Q: What does DFT (PBEsol) give for CdPb$_3$Sn$_2$Te$_6$ in #12?
A: The formation energy is -0.31 eV per atom.

Task: estimate the r2SCAN meta-GGA result for Hf$_4$MoTi in #38.
Answer: formation energy 0.03 eV per atom